According to ωB97M-V/SMD//B3LYP-D4 with no outer waters, the aqueous conversion of [Ni(NH2OH)(OH)(H2O)4]⁺ (octahedral, triplet, ligand bound by 1 amine N, protonated at O on N) to [Ni(NH2OH)(OH)(H2O)4]⁺ (octahedral, triplet, ligand bound by 1 O on N, protonated at amine N) (ligand, in any protonation state: hydroxylamine) (remark: not checked against measurements) has a standard Gibbs energy change at 25 °C of 22.2 kJ/mol.
At the rev-vdW-DF2 level, the surface step NbBr5* + Si* → NbBr4* + SiBr* on the Si-terminated NbSi2(10-12) surface carrying 13.7 preadsorbed Si per nm² (1.53 nm² surface supercell) (remark: this method missed its lab check on clean surfaces' barriers; the layer has a lower arrangement that the search missed; the surface itself rearranges) shows an energy of the transition state less that on the clean surface, both relative to the gas of 1.48 eV.